DFT results

The reaction Ru(tmm)(CO)3 → C7H5O3Ru* + H* (by C-H scission; Ru(tmm)(CO)3 = tricarbonyl(trimethylenemethane)ruthenium) at a full inhibitor layer of 1-hexyne (bound by BuCCH → C6H9* + ½ H2; 6.3 per nm²), less one molecule per cell, on bare Ru(0001) slab (slab cell with a surface area of 1.57 nm²) was studied in r2SCAN+rVV10, where its reacting C-H distance at the transition state equals 1.64 Å, its reacting H-Ru distance at the transition state equals 1.62 Å and its reacting C-Ru distance at the transition state equals 2.44 Å.
Within r2SCAN+rVV10, the reaction Ru(tmm)(CO)3 → C7H5O3Ru* + H* (by C-H scission; Ru(tmm)(CO)3 = tricarbonyl(trimethylenemethane)ruthenium) at a full inhibitor layer of butanethiol (bound by BuSH → C4H9S* + ½ H2; 5.9 per nm²), less one molecule per cell, on bare Mo(110) (1.54 nm² cell) (remark: an unconfirmed saddle) is found to have a reacting C-H distance at the transition state of 1.55 Å, a reacting H-Mo distance at the transition state of 1.81 Å and a reacting C-Mo distance at the transition state of 2.16 Å.
The reaction Hf(NMe2)4 → C8H23HfN4* + H* (by C-H scission; Hf(NMe2)4 = tetrakis(dimethylamido)hafnium) at a full inhibitor layer of HCOOH (bound by HCOOH → CHO2* + ½ H2; 6.7 per nm²), less one molecule per cell, on bare Cu(111) (1.48 nm² cell) was studied in r2SCAN+rVV10 (remark: an unconfirmed saddle; the inhibitors move aside, over an unknown barrier), where its reacting C-H distance at the transition state equals 1.41 Å, its reacting H-Cu distance at the transition state equals 2.19 Å and its reacting C-Cu distance at the transition state equals 3.39 Å.
Within r2SCAN+rVV10, the reaction Hf(NMe2)4 → C8H23HfN4* + H* (by C-H scission; Hf(NMe2)4 = tetrakis(dimethylamido)hafnium) at a full inhibitor layer of butanoic acid (bound by nPrCOOH → C4H7O* + O* + ½ H2; 4.0 per nm²) on bare W(110) slab (slab cell with a surface area of 1.48 nm²) (remark: an unconfirmed saddle) is found to have a reacting C-H distance at the transition state of 1.73 Å, a reacting H-W distance at the transition state of 1.99 Å and a reacting C-W distance at the transition state of 3.17 Å.
Within r2SCAN+rVV10, the reaction Ru(tmm)(CO)3 → C7H5O3Ru* + H* (by C-H scission; Ru(tmm)(CO)3 = tricarbonyl(trimethylenemethane)ruthenium) at a full inhibitor layer of ethanol (bound by EtOH → C2H5O* + ½ H2; 5.4 per nm²) on bare Co(0001) slab (slab cell with a surface area of 1.47 nm²) (remark: an unconfirmed saddle; the inhibitors move aside, over an unknown barrier) is found to have a reacting C-H distance at the transition state of 1.61 Å, a reacting H-Co distance at the transition state of 1.57 Å and a reacting C-Co distance at the transition state of 2.02 Å.
Within r2SCAN+rVV10, the reaction Hf(NMe2)4 → C8H23HfN4* + H* (by C-H scission; Hf(NMe2)4 = tetrakis(dimethylamido)hafnium) at a full inhibitor layer of (dimethylamino)trimethylsilane (bound by SiMe3(NMe2) → SiC3H9* + C2H6N*; 1.3 per nm²) on clean (001) surface of C54-TiSi₂ (slab cell with a surface area of 1.57 nm²) (remark: the slab has a lower form) is found to have a reacting C-H distance at the transition state of 1.72 Å, a reacting H-Ti distance at the transition state of 1.85 Å and a reacting C-Si distance at the transition state of 3.42 Å.